DFT results

| formula | symmetry | system | measured | theory | result |
|---|---|---|---|---|---|
| Mn3Fe2Ni5 | P4/mmm | +0.75% biaxial strain in the (001) plane | - | GGA-PBE | unit-cell parameter a 2.999 Å; c-axis lattice parameter 13.51 Å; volumetric mass density 7.790 g/cm3; mean NN distance 2.506 Å; d_min(Ni–first shell) 2.459 Å; longest center-to-vertex distance in the Ni coordination polyhedron 2.999 Å |
| Hf2ZrNbO8 | P-4m2 | -0.5% biaxial strain in the (110) plane | - | GGA-PBEsol | unit-cell parameter a 3.552 Å; c-axis lattice parameter 10.14 Å; volumetric mass density 8.687 g/cm3; mean NN distance 2.058 Å; d_min(O–first shell) 2.040 Å; longest center-to-vertex distance in the O coordination polyhedron 2.589 Å |
| CaLa2VO6 | R-3 | - | - | PBE+U | unit-cell parameter a 5.893 Å; c-axis lattice parameter 13.67 Å |
| scandium orthoaluminate | #161 | - | ScAlO3 (perovskite, Pnma): density = 4.28 g/cm³ | r²SCAN | unit-cell parameter a 5.068 Å; c-axis lattice parameter 13.16 Å; volumetric mass density 4.082 g/cm3; mean NN distance 1.910 Å; d_min(Al–first shell) 1.872 Å; longest center-to-vertex distance in the Al coordination polyhedron 1.969 Å |
| Al3B3N5P | #38 | - | - | rev-vdW-DF2 | unit-cell parameter a 6.384 Å; cell parameter along the b axis 2.975 Å; c-axis lattice parameter 15.64 Å; volumetric mass density 2.398 g/cm3; mean NN distance 1.613 Å |
| PtRhRu2 | #156 | - | - | GGA-PBEsol | unit-cell parameter a 2.704 Å; c-axis lattice parameter 17.46 Å; volumetric mass density 15.03 g/cm3; mean NN distance 2.644 Å; d_min(Ru–first shell) 2.593 Å; longest center-to-vertex distance in the Ru coordination polyhedron 2.735 Å |
| CuKH3 | #140 | ε_biax = +1.5% in the (001) plane | - | GGA-PBE | unit-cell parameter a 5.980 Å; c-axis lattice parameter 6.995 Å; volumetric mass density 2.806 g/cm3; mean NN distance 1.852 Å; d_min(H–first shell) 1.572 Å; longest center-to-vertex distance in the H coordination polyhedron 1.749 Å |
| BiGaNi2 | #26 | +2.4% strain applied along the [001] axis | - | GGA-PBEsol | unit-cell parameter a 3.665 Å; cell parameter along the b axis 5.937 Å; c-axis lattice parameter 5.851 Å; volumetric mass density 10.33 g/cm3; mean NN distance 2.448 Å; d_min(Bi–first shell) 2.615 Å |